Computed values

According to HLE17, orthorhombic MgPb2SSe2 (Cmc21) has a calculated direct band gap of 1.991 eV.